We ran PET-OMat-S (machine-learned potential) on RuNiCu2Al4 in No. 47 and found that its lowest optical phonon frequency at Γ (imaginary shown as negative) is 107.6 cm^-1.
We ran DFT (PBE) on Cd2SeTe in No. 156 ((0001) in-plane biaxial strain of +3%) and found that its lowest optical phonon frequency at Γ (imaginary shown as negative) is 30.01 cm^-1.
We ran DFT (PBEsol) on wurtzite MgO in No. 186 (at 3 GPa) and found that its lowest optical phonon frequency at Γ (imaginary shown as negative) is 293.0 cm^-1, its mean electronic dielectric constant ε∞ is 2.979, its directionally averaged long-wavelength refractive index is 1.726 and its signed birefringence (nε − nω) is 0.002. Experiment gives MgO (Fm-3m) at ambient pressure a refractive index of 1.7366 (at 589 nm, isotropic). Experiment gives MgO (NaCl type, Fm-3m) at ambient pressure an electronic permittivity of 2.95 (infrared reflectivity oscillator fit).
We ran DFT (PBE) on AlGa3O6 in No. 146 ((0001) in-plane biaxial strain of +3%) and found that its lowest optical phonon frequency at Γ (imaginary shown as negative) is 146.3 cm^-1, its mean electronic dielectric constant ε∞ is 4.345, its directionally averaged long-wavelength refractive index is 2.084 and its signed birefringence (nε − nω) is -0.056.
When Li3As in No. 194 is calculated with DFT (PBEsol), the lowest optical phonon frequency at Γ (imaginary shown as negative) is 83.63 cm^-1.
We ran SCC-DFTB (tight binding) on Si in Ia-3 (+3% biaxial strain in the (001) plane) and found that its lowest optical phonon frequency at Γ (imaginary shown as negative) is 173.0 cm^-1.
We ran PET-OMat-S (machine-learned potential) on Ca2Ag3Ga3 in No. 6 and found that its lowest optical phonon frequency at Γ (imaginary shown as negative) is 42.61 cm^-1.
We ran Tersoff (force field) on Ge3Si in P-4m2 and found that its lowest optical phonon frequency at Γ (imaginary shown as negative) is 169.1 cm^-1.
When ZrPtSi in No. 216 (in the unit cell of TiPtSi) is calculated with PET-OMat-S+D3(BJ) (machine-learned potential), the lowest optical phonon frequency at Γ (imaginary shown as negative) is 271.5 cm^-1.
We ran PET-OMat-S (machine-learned potential) on Ta2Nb3C5 in No. 187 and found that its lowest optical phonon frequency at Γ (imaginary shown as negative) is 49.98 cm^-1.
When TiNbAlC in No. 187 (uniaxial strain ε = +3% along [0001]) is calculated with DFT (PBEsol), the lowest optical phonon frequency at Γ (imaginary shown as negative) is 83.13 cm^-1.
We ran MACE-MPA-0 (machine-learned potential) on Ni3Cu4 in No. 139 and found that its lowest optical phonon frequency at Γ (imaginary shown as negative) is 78.00 cm^-1.
We ran EAM (force field) on L10 PtPd ((001) in-plane biaxial strain of -0.5%) and found that its lowest optical phonon frequency at Γ (imaginary shown as negative) is 122.2 cm^-1.
When Sr3Sb4 in No. 43 is calculated with MACE-MPA-0 (machine-learned potential), the lowest optical phonon frequency at Γ (imaginary shown as negative) is 32.54 cm^-1.
When Mg2MoN2I in No. 187 is calculated with PET-MAD-S 1.6 (machine-learned potential) (remark: doubtful: it relaxed to a cell whose proportions differ from the given one's by over 8%), the lowest optical phonon frequency at Γ (imaginary shown as negative) is -43.55 cm^-1.
We ran DFT-LDA on Hg2PbP2 in No. 115 and found that its lowest optical phonon frequency at Γ (imaginary shown as negative) is 35.18 cm^-1.
When Fe2Pt2Co3 in No. 139 is calculated with MACE-MPA-0 (machine-learned potential), the lowest optical phonon frequency at Γ (imaginary shown as negative) is 57.54 cm^-1.
When Cs2PdCl6 in Fm-3m is calculated with PET-MAD-S 1.6+D3(BJ) (machine-learned potential), the lowest optical phonon frequency at Γ (imaginary shown as negative) is 71.35 cm^-1.
We ran DFT (PBE) on V2SiN2S2 in No. 187 ((0001) in-plane biaxial strain of -0.8%) and found that its lowest optical phonon frequency at Γ (imaginary shown as negative) is 150.5 cm^-1.
We ran DFT (PBEsol) on TiO2 in No. 62 and found that its lowest optical phonon frequency at Γ (imaginary shown as negative) is 27.87 cm^-1, its mean electronic dielectric constant ε∞ is 4.350 and its directionally averaged long-wavelength refractive index is 2.086. Measurements on TiO2 (anatase, I41/amd) find a refractive index of 2.55 (powder). Measurements on TiO2 (rutile, P42/mnm) find an electronic permittivity of 7.37 (weighted mean over directions).
We ran SevenNet-l3i5 (machine-learned potential) on Zr3NbO8 in Amm2 and found that its lowest optical phonon frequency at Γ (imaginary shown as negative) is 72.51 cm^-1.
We ran r2SCAN+rVV10 on trigonal Te in No. 152 (at 1.5 GPa) and found that its lowest optical phonon frequency at Γ (imaginary shown as negative) is 88.02 cm^-1.
When MoN in No. 194 is calculated with r2SCAN meta-GGA, the lowest optical phonon frequency at Γ (imaginary shown as negative) is 113.7 cm^-1.
When SiGe in R3m (+0.5% biaxial strain in the (0001) plane) is calculated with DFT (PBE), the lowest optical phonon frequency at Γ (imaginary shown as negative) is 88.26 cm^-1.
We ran DFT (PBEsol) on TiGeO4 in No. 216 (at 1.5 GPa) and found that its lowest optical phonon frequency at Γ (imaginary shown as negative) is -88.75 cm^-1.
We ran PET-MAD-S 1.6 (machine-learned potential) on K5NaSe3 in No. 189 and found that its lowest optical phonon frequency at Γ (imaginary shown as negative) is -53.47 cm^-1.
We ran SevenNet-0 (machine-learned potential) on rutile SnO2 in No. 136 and found that its lowest optical phonon frequency at Γ (imaginary shown as negative) is 109.8 cm^-1.
We ran DFT (PBEsol) on W2MoSi6 in No. 21 ((001) in-plane biaxial strain of +2%) and found that its lowest optical phonon frequency at Γ (imaginary shown as negative) is 151.2 cm^-1.
When ScAlN2 in P-6m2 (on the lattice of InAlN2) is calculated with DFT-LDA, the lowest optical phonon frequency at Γ (imaginary shown as negative) is -291.5 cm^-1 and the mean electronic dielectric constant ε∞ is 6.338.
When Cd4SSeTe2 in No. 6 ((001) in-plane biaxial strain of +1.5%) is calculated with Stillinger-Weber (force field), the lowest optical phonon frequency at Γ (imaginary shown as negative) is 56.29 cm^-1.
When paraelectric LiNbO3 in No. 167 is calculated with DFT (PBEsol), the lowest optical phonon frequency at Γ (imaginary shown as negative) is -200.6 cm^-1.
We ran DFT (PBEsol) on ScInN2 in No. 166 and found that its lowest optical phonon frequency at Γ (imaginary shown as negative) is 133.2 cm^-1 and its mean electronic dielectric constant ε∞ is 9.109.